Simulation summary

* amorphous In-Ga-Zn oxide (In:Ga:Zn = 3:1:2), Zn atom (neighbours O at 1.83, 1.90 and 1.92 Å; nearest metal Zn at 2.83 Å; 2.49 Å from the defect) at an O vacancy (charge +2; the missing O was bonded to 2 In and 2 Zn; nearest metals Zn at 1.9 Å, In at 2.2 Å, In at 2.3 Å, Zn at 2.5 Å and In at 3.6 Å): r2SCAN ΔSCF (remark: not checked against measurements; a learned potential made the glass; without the cell's charged background, about 0.2 eV higher per unit of positive charge) Zn 2p core-level binding energy shift relative to the Zn average in the defect-free film 0.51 eV
* amorphous InGaZnO4 of low density (5.53 g/cm³), Zn atom (neighbours O at 1.88, 1.88, 1.95 and 2.03 Å; nearest metal In at 2.96 Å; 3.88 Å from the defect) at interstitial H (charge +1; as a hydroxyl; nearest metals Zn at 2.4 Å, In at 2.6 Å, In at 2.7 Å, Ga at 2.9 Å and In at 3.4 Å): r2SCAN ΔSCF (remark: not checked against measurements; a learned potential made the glass; includes a lasting rearrangement of the glass; without the cell's charged background, about 0.2 eV higher per unit of positive charge) Zn 2p core-level binding energy shift relative to the Zn average in the defect-free film -0.25 eV
* amorphous In-Ga-Zn oxide (In:Ga:Zn = 1:2:1), Zn atom (neighbours O at 1.93, 1.94, 1.95 and 2.03 Å; nearest metal Ga at 3.10 Å), defect-free, quenched sample 3: r2SCAN ΔSCF (remark: not checked against measurements; a learned potential made the glass) Zn 2p core-level binding energy shift relative to the Zn average in the defect-free film -0.42 eV
* amorphous In-Ga-Zn oxide (In:Ga:Zn = 2:1:3), nearest metal to an H on metal at interstitial H (charge -1): HSE06 ΔSCF on r2SCAN geometries (remark: not checked against measurements; a learned potential made the glass; without the cell's charged background, about 0.2 eV higher per unit of positive charge; some sites aren't minima in HSE06; most sites probably have a lower form) site-averaged Zn 2p CLS (4 Zn sites, site BE minus mean Zn BE in the defect-free film) 0.13 eV, lowest shift in Zn 2p core-electron binding energy (ΔCEBE) among 4 zinc sites, measured from the zinc mean in the defect-free film -0.39 eV, XPS binding-energy shift of Zn 2p from the zinc average in the defect-free film (highest value among 4 sites where the probed atom is Zn) 0.64 eV
* amorphous Ga-Zn oxide (Ga:Zn = 1:2), Zn atom (with a share of the trapped electrons; neighbours O at 2.08, 2.10, 2.14 and 2.20 Å; nearest metal Zn at 2.52 Å; 4.44 Å from the defect) at interstitial H (charge -1; as a hydroxyl; nearest metals Ga at 2.4 Å, Zn at 2.5 Å, Zn at 2.5 Å, Zn at 2.6 Å and Zn at 3.0 Å): LAK ΔSCF on r2SCAN geometries (remark: not checked against measurements; a learned potential made the glass; it may ionize in a larger cell; metals trap two of the electrons, and in HSE06 such forms are almost never as stable as charge +1; without the cell's charged background, about 0.2 eV higher per unit of positive charge) Zn 2p core-level binding energy shift relative to the Zn average in the defect-free film -0.47 eV
* amorphous In-Zn-O with In:Zn = 1:1, Zn atom (neighbours O at 2.04, 2.04, 2.04, 2.08 and 2.15 Å; nearest metal In at 2.99 Å), no defects, quench #3: r2SCAN ΔSCF (remark: not checked against measurements; a learned potential made the glass) Zn 2p core-level binding energy shift relative to the Zn average in the defect-free film -0.08 eV
* non-crystalline In–Ga–Zn oxide with [In]:[Ga]:[Zn] = 5:1:6, Zn atom (with a share of the trapped electrons; neighbours O at 1.96, 1.98 and 2.01 Å; nearest metal Zn at 2.39 Å; 6.14 Å from the defect) at interstitial H (charge -1; as a hydroxyl; nearest metals Zn at 2.3 Å, Zn at 2.4 Å, Zn at 2.8 Å, Zn at 2.8 Å and In at 2.8 Å): LAK ΔSCF on r2SCAN geometries (remark: not checked against measurements; a learned potential made the glass; it may ionize in a larger cell; metals trap two of the electrons, and in HSE06 such forms are almost never as stable as charge +1; includes a lasting rearrangement of the glass; without the cell's charged background, about 0.2 eV higher per unit of positive charge) Zn 2p core-level binding energy shift relative to the Zn average in the defect-free film -0.03 eV
* amorphous Al2O3 on amorphous InGaZn4O7, Zn atom (bonded to 1 H at 1.80 Å and 3 O at 1.90 to 2.15 Å; bonded to the added H; 0.1 Å into the amorphous InGaZn4O7 from the interface) at an O vacancy with added 2 H (charge +2; 0.1 Å into the amorphous Al2O3 from the interface) in a stack: HSE06 ΔSCF (remark: atoms' shifts narrowly missed their lab check; one small model of the interface; includes a wider rearrangement of the stack; atoms move off their sites) change in the same atom's Zn 2p binding energy on introducing the defect 0.75 eV
* a-HfO2/a-InGaZnO4 stack, Zn atom (bonded to 4 O at 1.87 to 2.11 Å; 4.0 Å from the defect's centre; 1.3 Å into the amorphous HfO2 from the interface) at an O vacancy with added F (charge +1; 0.8 Å into the amorphous InGaZnO4 from the interface) in a stack: HSE06 ΔSCF (remark: atoms' shifts narrowly missed their lab check; one small model of the interface; includes a wider rearrangement of the stack; atoms move off their sites) change in the same atom's Zn 2p binding energy on introducing the defect 0.25 eV
* amorphous In-Ga-Zn oxide (In:Ga:Zn = 1:3:6), metal with a share of the trapped electrons at an O vacancy holding one H (charge -1; with two electrons trapped on metals): LAK ΔSCF on r2SCAN geometries (remark: not checked against measurements; a learned potential made the glass; without the cell's charged background, about 0.2 eV higher per unit of positive charge; most sites may ionize in a larger cell; some sites include a lasting rearrangement of the glass; most sites are probably less stable than at charge +1) site-averaged Zn 2p CLS (9 Zn sites, site BE minus mean Zn BE in the defect-free film) -0.19 eV, lowest shift in Zn 2p core-electron binding energy (ΔCEBE) among 9 zinc sites, measured from the zinc mean in the defect-free film -0.84 eV, XPS binding-energy shift of Zn 2p from the zinc average in the defect-free film (highest value among 9 sites where the probed atom is Zn) 0.32 eV
* a-HfO2/a-In3GaZn2O8 stack, Zn atom (bonded to 4 O at 2.04 to 2.13 Å; 1.9 Å from the defect's centre; 1.6 Å into the amorphous In3GaZn2O8 from the interface) at an O vacancy (charge 0; 1.6 Å into the amorphous In3GaZn2O8 from the interface) in a stack: HSE06 ΔSCF (remark: atoms' shifts narrowly missed their lab check; one small model of the interface) core-level shift (CLS) of Zn 2p from its mean binding energy inside the pristine (defect-free) amorphous In3GaZn2O8 -0.11 eV
* amorphous In-Zn-O with In:Zn = 1:3, Zn atom (with a share of the trapped electrons; neighbours O at 1.92, 1.99 and 2.13 Å; nearest metal Zn at 2.39 Å; 1.83 Å from the defect) at an O vacancy holding one H (charge -1; as H on metal; the missing O was bonded to 1 In and 3 Zn; nearest metals Zn at 1.5 Å, Zn at 1.7 Å, Zn at 1.8 Å, Zn at 2.6 Å and Zn at 2.9 Å): HSE06 ΔSCF on r2SCAN geometries (remark: not checked against measurements; a learned potential made the glass; metals trap two of the electrons, and in HSE06 such forms are almost never as stable as charge +1; without the cell's charged background, about 0.2 eV higher per unit of positive charge) Zn 2p core-level binding energy shift relative to the Zn average in the defect-free film 0.25 eV